Computed values

At the RPBE level, Ti-doped Σ3 (111)[11̄0] symmetric tilt grain boundary in bcc Mo (one solute atom per 0.69 nm²) (remark: the same calculation in r2SCAN missed its lab check) shows an energy change on moving the solute from a substitutional site in bulk Mo to the most stable segregation site of 0.13 eV.